Simulation summary

PBEsol run on tetragonal Fe6Co (#139), (101) facet, 8.3 Å film finished: surface energy γ = 3.09 J/m²
HSE06 run on orthorhombic Cs2SnBr2Cl2I2 (#69) finished: formation enthalpy = -1.37 eV/atom